DFT results

compound  symmetry  system  functional  remark  result
the gas-phase dissociative ionization e⁻ + Zr(NMe2)(OH)3 → Zr(NMe2)(OH)2⁺ + OH + 2 e⁻  -  -  B2GP-PLYP-D3(BJ)//ωB97X-D3(BJ)  not checked against measurements  thermochemical threshold energy at 0 K 11.19 eV
a Si dangling bond (backed by two O and one Si) near the interface of SiO2 on Si(110)  -  1.4 Å into the amorphous SiO2 from interface 1  TASK  one site in one model; the same calculation in HSE06 missed its lab check  transition level above valence band of Si (+1/0) 0.24 eV
the reaction cyclo[C(CC)CCHCHCH]* → cyclo[CCCHCHCH]* + C2* on Al/Ir-terminated IrAl(110)  -  -  harmonic transition-state theory on r2SCAN+rVV10//rev-vdW-DF2  the same calculation in rev-vdW-DF2 missed its lab check on barriers; a much lower path may exist  log10 of the forward rate constant in s⁻¹ (200 °C) -5.0; log10 of the forward rate constant in s⁻¹ (300 °C) -1.8; log10 of the forward rate constant in s⁻¹ (400 °C) 0.5; log10 of the backward rate constant in s⁻¹ (300 °C, per site at unit coverages) -0.4
amorphous In-Ga mixed oxide with a molar In-to-Ga ratio of 1:2  -  O atom (bonded to 2 In and 1 Ga; 2.87 Å from the defect) at interstitial H (charge -1; as H on metal; nearest metals In at 1.8 Å, Ga at 1.9 Å, Ga at 3.2 Å, In at 3.3 Å and Ga at 3.7 Å)  HSE06 on r2SCAN geometries  such values missed their lab check; a learned potential made the glass; usually not the lowest form at this charge  quadrupole coupling C_Q of ¹⁷O 5.45 MHz
gaseous ZnMe(OMe)  -  name: methoxo(methyl)zinc  ωB97M-V//ωB97X-D3(BJ)  the ion is at best metastable  Zn 4s share of the extra electron's orbital in the relaxed anion 40 %; C 2p share of the extra electron's orbital in the relaxed anion 10 %; C 2s share of the extra electron's orbital in the relaxed anion 5 %; O 2p share of the extra electron's orbital in the relaxed anion 5 %; share of the extra electron's orbital in the relaxed anion that lies outside the free atoms' occupied shells 36 %; root-mean-square radius of the extra electron's orbital in the relaxed anion 2.6 Å
the gas-phase dissociative ionization e⁻ + tBuCHO → CH3C(CH2)(CH3)CHO⁺ (rearranged) + H + 2 e⁻  -  parent molecule: 2,2-dimethylpropanal  CCSD(T)//ωB97X-D3(BJ)  -  thermochemical threshold energy at 0 K 11.18 eV
amorphous form of In2O3  -  O atom (bonded to 3 In; 2.10 Å from the defect) at an O vacancy (charge +2; the missing O was bonded to 3 In; nearest metals In at 2.2 Å, In at 2.4 Å, In at 2.6 Å, In at 3.2 Å and In at 3.6 Å)  r²SCAN  not checked against measurements; a learned potential made the glass; without the cell's charged background, about 0.2 eV higher per unit of positive charge; with the core hole its sign may differ  initial-state O 1s binding-energy shift (relative to its element's mean in the defect-free film) 0.14 eV; initial-state O 1s binding-energy shift (relative to the same atom without the defect) 0.38 eV
Al  Fm-3m  Ag on Al's site at the coherent twin boundary on (111)  RPBE on rescaled r2SCAN geometries (VASP)  not checked against measurements  segregation energy (on the site nearest the fault plane, negative if bound) -0.003 eV; segregation energy (on the lowest site near the fault, negative if bound) -0.012 eV